Crystal, Case, Theory, Remark, Result
"Si2Cl6 on δ-Ni2Si(100), Ni-terminated, in the b < a < c axis setting", -, rev-vdW-DF2, -, shortest bond from adsorbate Cl to surface Ni 2.32 Å; longest Cl-Si bond length within the adsorbate 2.09 Å; Si-Si bond length within the adsorbate 2.37 Å
BHCl2 adsorbed on Ni(111), -, rev-vdW-DF2, -, shortest bond from adsorbate Cl to surface Ni 2.35 Å; shortest bond from adsorbate B to surface Ni 2.02 Å; shortest bond from adsorbate H to surface Ni 1.65 Å; Cl-B bond length within the adsorbate 1.87 Å; B-H bond length within the adsorbate 1.30 Å
"HCl on bare NiSi(010), Miller indices referred to the Pnma cell with b as the short axis", associative (non-dissociative) adsorption at 0.89 nm⁻², r2SCAN+rVV10, "the thin slab distorts; the surface is metastable, as it has a lower form; at best metastable, as a reacted form is lower in r2SCAN+rVV10", shortest bond from adsorbate Cl to surface Ni 2.50 Å; largest change in Cl-H bond length on adsorption 0.010 Å